With HISS, we obtain for W on Hf's site in monoclinic HfO2 [P21/c] (net spin 2 μB at charge 0 and 3 μB at charge -1) (remark: a lower electronic state was found; the host also self-traps holes; such values missed their lab check) an emission width at 0 K (hole capture at charge -1) of 0.51 eV.